Calculated properties

Compound	Space group	Case	Theory	Remark	Result
adlayer of dmap on Al/Cu-terminated θ-CuAl2(101)	-	1.88 nm² cell, dmap: 1-dimethylamino-2-propoxide	rev-vdW-DF2	-	Φ at 2.1 adsorbates per nm² 2.10 eV; average net Bader charge on each adsorbate at 2.1 nm^-2 -1.07 e; Φ at 2.7 adsorbates per nm² 2.48 eV; average net Bader charge on each adsorbate at 2.7 nm^-2 -0.98 e; Φ at 4.3 adsorbates per nm² 3.33 eV; average net Bader charge on each adsorbate at 4.3 nm^-2 -0.86 e
GaAlAs2 (P-4m2) with Te on 6.25% of the As sites (1.4×10²¹ cm⁻³)	-	ordered alloy, periodic array of neutral dopants, at the undoped r2SCAN lattice, no spin-orbit coupling	HSE06 on r2SCAN geometries	not checked against measurements	undoped-host Γ-valley offset EΓ − Ec 0.049 eV; energy of the conduction-band valley at fractional position 0.94 along the Γ→M line relative to the conduction-band minimum, undoped host 0.254 eV; shift on doping of the conduction valley located 0.94 of the way from Γ to M relative to the conduction band minimum -0.052 eV
clean W(110)	-	band of the rock of CH2 bonded to C and Ru (mixed with the rock of CH3 bonded to C; twist of CH2 bonded to C and Ru; the lower in wavenumber of 2 such; one mode per cell) at the reacting site after the step Ru(dmbd)(CO)3 → Ru(dmbd)(CO)2* + CO* (dmbd = 2,3-dimethylbutadiene), lateral cell size 1.1 nm²	rev-vdW-DF2	not checked against measurements; the product may have lower forms	IR intensity per cell with the field normal to the surface 0.2 km/mol
AlCl* + H* → Al* + HCl* on the Al-terminated Ni2Al3(10-11) surface	-	-	rev-vdW-DF2	this method missed its lab check; probably too high; only an estimate, as no saddle converged	energy barrier measured from the isolated adsorbed reactants 2.30 eV
sapphire (Al2O3)	-	defect pair of substitutional Ga on the Al site and substitutional Ga on the Al site, charge 0, atom: Ga with 6 O at 1.90 to 2.05 Å, part of the defect	PBEsol ΔSCF on r2SCAN geometries	such values missed their lab check, which had only other elements	Ga 2p core-level shift with respect to Ga_Al in the 0 charge state -0.06 eV
a-InZnO (In:Zn = 1:5)	-	Zn atom (bonded to 4 O; 3.72 Å from the defect) at an O vacancy (charge 0; the missing O was bonded to 2 In and 2 Zn; nearest metals In at 1.2 Å, Zn at 2.0 Å, In at 2.5 Å, Zn at 2.7 Å and Zn at 3.6 Å)	HSE06 on r2SCAN geometries	such values missed their lab check; a learned potential made the glass	⁶⁷Zn NMR quadrupolar coupling parameter C_Q 8.9 MHz
gas-phase abstraction Ir(acac)3 + OH → Ir(CH3C(O)CHC(CH2)O)(acac)2 + H2O	-	acac: acetylacetonate	r2SCAN-D4//ωB97X-D3(BJ)	the same calculation in ωB97M-V missed its lab check on transition metals' reaction enthalpies	enthalpy of reaction at 298 K -111.8 kJ/mol
Ga2O3	C2/m	β-gallia-type structure, axes b < c < a, β = 104°, in uniaxial strain normal to (010), lateral lattice held	r²SCAN	past the first instability in r2SCAN	lowest phonon frequency at 9% tensile strain (small-supercell wavevectors, translational modes excluded, negative if imaginary) 1.86 THz; lowest phonon frequency at 12% tensile strain (small-supercell wavevectors, translational modes excluded, negative if imaginary) -1.33 THz; lowest phonon frequency at 18% tensile strain (small-supercell wavevectors, translational modes excluded, negative if imaginary) -2.58 THz
a-HfO2-coated a-InGaZn4O7	-	N on O's site with added H (charge 0; 6.8 Å into the amorphous InGaZn4O7 from the interface; nearest its centre are H at 0.5 Å, N at 0.5 Å and Ga at 2.0 Å) in a stack	PBEsol on HSE06 geometries	atoms' shifts narrowly missed their lab check; one small model of the interface	O 1s ΔBE due to the defect (initial state, single atom, r = 2.9 Å from the defect centre) -0.03 eV; initial-state ΔBE(O 1s) due to the defect (single atom, lower ΔBE of 2 site types 3.0 Å from defect center) -0.07 eV; defect-induced initial-state O 1s binding-energy shift for one atom 3.0 Å from the defect center (higher-valued of 2 site types at that distance) 0.07 eV; initial-state ΔBE(Zn 2p) due to the defect (single atom, lower ΔBE of 2 site types 3.0 Å from defect center) 0.03 eV; defect-induced initial-state Zn 2p binding-energy shift for one atom 3.0 Å from the defect center (higher-valued of 2 site types at that distance) 0.11 eV; O 1s ΔBE due to the defect (initial state, single atom, r = 3.2 Å from the defect centre) -0.06 eV
atomic Ta adsorbed on Si-terminated TaSi2(10-12) precovered with 2.6 SiCl per nm²	-	1.53 nm² cell	rev-vdW-DF2	this method missed its lab check on clean surfaces	formation energy referenced to solid Ta 0.57 eV; change in adsorption energy relative to the clean surface (positive = weaker binding) -0.35 eV
one adsorbed Mn atom on an Ti(0001) substrate	-	non-reacted adsorption configuration	PBEsol	the same calculation in r2SCAN+rVV10 missed its lab check; includes a change of the slab's own moment; the program warned about an electronic state; the slab's magnetism may be an artefact	binding energy relative to the free atom (positive = bound) 3.69 eV
amorphous In-Zn oxide (In:Zn = 2:1)	-	O atom (neighbours In at 2.12 Å (which has 5 O), In at 2.13 Å (3 O), Zn at 2.19 Å (5 O), In at 2.23 Å (6 O); 2.92 Å from the defect) at an O vacancy with one H 2.7 Å away (charge 0; as H on metal; the missing O was bonded to 3 In; the metals nearest to the vacant site are In at 1.7 Å, Zn at 2.4 Å, In at 2.5 Å, Zn at 2.5 Å and Zn at 3.2 Å)	LAK on r2SCAN geometries	not checked against measurements; a learned potential made the glass; the structure isn't a minimum in HSE06; it may ionize in a larger cell; this form is never the stable one in HSE06	contact hyperfine parameter for O-17 -24.6 MHz; ¹⁷O hyperfine coupling Axx (smallest-magnitude principal value) -17.0 MHz; ¹⁷O hyperfine principal value (intermediate in magnitude) -17.5 MHz; principal ¹⁷O HFCC (largest in magnitude) -39.3 MHz
the reaction CHCHCC* → CHCC* + CH* on Si/Ti-terminated Ti5Si3(0001)	-	-	RPBE//rev-vdW-DF2	not checked against measurements; the program warned about an electronic state	ΔE of reaction with adsorbates at infinite separation -0.55 eV
gas-phase oxidative addition Ir(C2H4)(acac) + CH3OH → IrH(C2H4)(CH3O)(acac)	-	acac: acetylacetonate	PW6B95-D3(BJ)//ωB97X-D3(BJ)	the same calculation in ωB97M-V missed its lab check on activation energies	ΔH‡(298 K) relative to separated reactants on the singlet surface -48.1 kJ/mol
freestanding (111)-oriented HfO2 thin film 5 cation layers thick, cut from the ferroelectric orthorhombic Pca2_1 phase	-	polar direction c, 3 O → 2 N exchanges at a density of 1 per 45 Å² on each side	r2SCAN+rVV10	not checked against measurements	polar displacement Δz (cation minus anion) in the central layers of the slab, toward the positive surface 0.065 Å
Si-terminated bare CoSi2(111) surface (outermost trilayer Si-Co-Si)	-	surface Co atom (bonded to 7 Si, and to Cl of the adsorbate; 0.4 Å below the adsorbate-free surface's top heavy atom) beside intact adsorbed MoOCl4, adsorbate coverage of 0.91 per nm²	RPBE ΔSCF on r2SCAN+rVV10 geometries	its lab check passed, but had no case like this; partly dissociated, with a bond stretched by over 18%; at best metastable, as a reacted form is lower	EB(Co 2p3/2) − EB(substrate Co 2p3/2) -0.28 eV
monoclinic (P21/c) ZrO2 with Al on 12.5% of the cation sites and compensating vacancies on 3.12% of the O sites	-	clamped to the polar phase's (111) plane at +2% biaxial strain, in its own lowest orientation, one quasi-random Zr28Al4O62 cell	HSE06 on r2SCAN+rVV10 geometries	not checked against measurements	calculated Eg (counting any defect levels) 5.04 eV
AsH3 on a chlorinated rutile TiO2(110) slab with 2.6 terminal and 2.6 bridging Cl per square nanometre	-	undissociated, 0.87 molecules/nm²	r2SCAN+rVV10	-	shortest As_ads–Ti_surf bond distance 2.83 Å; largest change in As-H bond length on adsorption -0.019 Å
sinoite (Si2N2O)	-	defect pair of substitutional B on the Si site and substitutional B on the Si site, ground-state structure at each charge state q	HSE06	the supercell may bias an open shell's anisotropy; not checked against measurements	formation energy change ΔE_form at the VBM for defect charge -1 and a -1.5% hydrostatic change in cell volume -214 meV; formation energy change ΔE_form at the VBM for defect charge -1 and a +1.5% hydrostatic change in cell volume 236 meV; strain-induced shift in formation energy under -2% in-plane biaxial strain on (001), q = -1, EF = E_VBM -447 meV; strain-induced shift in formation energy under +2% in-plane biaxial strain on (001), q = -1, EF = E_VBM 597 meV; ΔEf (q = -1, EF = E_VBM) at -1% strain under uniaxial stress along [100] -96 meV; ΔEf (q = -1, EF = E_VBM) at +1% strain under uniaxial stress along [100] 95 meV
Si3N4 (amorphous, surface F: 4.3 nm⁻², surface NH: 4.3 nm⁻²)	-	etch step (*N)SiF3 + CHF3(g) → *N(CHF2) + SiF4(g) (CHF3 breaking the last Si-N back bond; once the site has reacted with 2 HF), surface Si with pre-reaction bonds to F of 1.57, 1.58 and 1.58 Å and to N of 1.67 Å, of which the 1.67 Å one breaks, lateral cell area 1.16 nm²	RPBE//r2SCAN+rVV10	not checked against measurements; its edge-sharing tetrahedra may be unusually reactive; one patch of a glass that a learned potential made; one site of one small amorphous model; the surface is metastable, as it has a lower form	relative energy of the separated products (separated reactants = 0) -0.68 eV; energy of the adsorbed products relative to the separated reactants -0.53 eV; E_des of the gaseous product -0.15 eV
a-InGaO (In:Ga = 1:1)	-	In atom (bonded to 6 O; 3.79 Å from the defect) at an O vacancy with one H 3.2 Å away (charge -1; as H on metal; the missing O was bonded to 1 In and 2 Ga; the metals nearest to the vacant site are In at 1.7 Å, Ga at 1.7 Å, Ga at 2.2 Å, Ga at 2.6 Å and Ga at 3.5 Å)	r²SCAN	such values missed their lab check, which had only other elements; a learned potential made the glass; metals trap two of the electrons, and in HSE06 such forms are almost never as stable as charge +1; includes a lasting rearrangement of the glass	indium-115 quadrupolar coupling C_Q 97 MHz; η (EFG) 0.77
hydroxylated (101) face of α-cristobalite SiO2 with 4.9 OH nm⁻² present as single silanols	-	band of the O-H stretch of hydrogen-bonded OH bonded to Si (2 modes per cell) at the reacting site after the step O-MoCl4* + N2H4 → O-MoCl3(NHNH2)* + HCl (earlier: MoCl5 binds at O-H and loses Cl as HCl), lateral cell size 1.6 nm²	r2SCAN+rVV10	such values missed their lab check in r2SCAN+rVV10; the product may have lower forms; rough for a hydrogen-bonded group	anharmonic wavenumber estimated from a Morse potential 3358 1/cm
(001)Ge/Al2O3 structure	-	Ge atom (bonded to 1 N at 1.92 Å and 3 Ge at 2.49 to 2.57 Å; bonded to the added N; 1.8 Å into the Ge from the interface) at a Ge dangling bond (backed by three Ge) with N in place of the Ge (charge -2; 1.2 Å into the Ge from the interface) in a stack	HSE06	one small model of the interface	germanium partial atomic charge (IAO scheme, ground state) 0.29 e
interstitial H near the SiO2/4H-SiC interfaces on both polar faces (model 3)	-	4.9 Å deep on the 4H-SiC side of interface 1, Si-face 4H-SiC(0001)/SiO2, 1 C + 1 Si bonds at q = +1, 3 Si bonds at q = -1	HSE06	one site in one model	net spin polarization N↑ − N↓ in charge state +1 0.00 μB; distance from the H atom to its nearest bonded neighbor, C, in the +1 charge state 1.104 Å; IAO charge of the H atom, charge state +1 0.21 e